Computed values

Lu2PBi in P4/nmm by MACE-MPA-0 (machine-learned potential) (remark: without LO-TO splitting) => top optical phonon 339 cm-1
Pb6IrO in P-31m by SevenNet-l3i5 (machine-learned potential) (remark: without LO-TO splitting) => top optical phonon 187 cm-1
SnBr2I2 in C2/c by PET-OMAD-S+D3(BJ) (machine-learned potential) (remark: without LO-TO splitting) => top optical phonon 257 cm-1
NbCr5 in Cmmm by PET-OMat-S (machine-learned potential) (remark: without LO-TO splitting) => top optical phonon 328 cm-1
antiperovskite Lu3AlC, on the lattice of Lu3TlC by PET-MAD-S 1.6 (machine-learned potential) (remark: without LO-TO splitting) => top optical phonon 415 cm-1
Mg2GaVO6 in R3 by SevenNet-l3i5 (machine-learned potential) (remark: without LO-TO splitting) => top optical phonon 691 cm-1
TiSiC2 in P6_3mc, +2.4% shear strain between [0001] and [11-20] by GGA-PBEsol (remark: without LO-TO splitting) => top optical phonon 792 cm-1
PdCuIn2Bi4 in P3m1 by PET-OMat-S (machine-learned potential) (remark: without LO-TO splitting) => top optical phonon 141 cm-1